DFT results

Ti3Ge2 in P4/mbm, (100) surface, 6.7 Å film
functional: WC
average DOS within approximately ±0.2 eV of the Fermi level: 1.336 states/eV per atom

orthorhombic Sc2Co2Zn in Immm
functional: r2SCAN+rVV10
average DOS within approximately ±0.2 eV of the Fermi level: 0.663 states/eV per atom

Sc2RhZn in Fm-3m, (110) surface, 11.5 Å film
functional: r2SCAN meta-GGA
remark: doubtful
average DOS within approximately ±0.2 eV of the Fermi level: 0.666 states/eV per atom

tetragonal RuIr2Co in I4/mmm, (1 0 0) slab, t_film = 3.7 Å
functional: r2SCAN meta-GGA
average DOS within approximately ±0.2 eV of the Fermi level: 0.955 states/eV per atom
spin polarization P close to the Fermi level: -5.54 %
highest spin magnetic moment among all atomic sites: 1.966 μB

orthorhombic AgAl3 in Pmmn, (1 0 0) slab, t_film = 4.4 Å
functional: r2SCAN meta-GGA
average DOS within approximately ±0.2 eV of the Fermi level: 0.406 states/eV per atom

tetragonal Mo2IrNiGe2 in P-4m2, (0 0 1) slab, t_film = 18.9 Å
functional: HSE06 hybrid DFT
average DOS within approximately ±0.2 eV of the Fermi level: 0.367 states/eV per atom
spin polarization P close to the Fermi level: 13.65 %
highest spin magnetic moment among all atomic sites: 1.197 μB

tetragonal Y2NBi in P4/nmm
functional: HSE06 hybrid DFT
average DOS within approximately ±0.2 eV of the Fermi level: 0.040 states/eV per atom

Y2BiTe in R-3m
functional: AM05
average DOS within approximately ±0.2 eV of the Fermi level: 0.431 states/eV per atom
Fermi velocity averaged over the Fermi surface: 6.307 10⁵ m/s

tetragonal PdAuAgIn in I-4m2, (1 0 0) slab, t_film = 8.3 Å
functional: optPBE-vdW
average DOS within approximately ±0.2 eV of the Fermi level: 0.401 states/eV per atom

CoCu4, (0001)-oriented slab, approx. thickness: 10 Å, orientation: {111} (parent cubic basis), substitution: Ru for outermost Cu
functional: MS-B86bl
average DOS within approximately ±0.2 eV of the Fermi level: 1.025 states/eV per atom
spin polarization P close to the Fermi level: -13.81 %
highest spin magnetic moment among all atomic sites: 1.817 μB

La3Ag2Zn, (110)-oriented slab, approx. thickness: 11 Å, orientation: {110} (parent cubic basis), substitution: Y for outermost La
functional: GGA-PBEsol
average DOS within approximately ±0.2 eV of the Fermi level: 1.113 states/eV per atom

tetragonal NiAu4 in I4/m
functional: mBEEF
average DOS within approximately ±0.2 eV of the Fermi level: 0.491 states/eV per atom